First-principles data

formula, symmetry, system, theory, adsorption energy of CO by r2SCAN [eV]
Ga₃Fe₄Ag₅Se₁₂, "I-4, No. 82", "(110) face, slab: large", r2SCAN, -0.76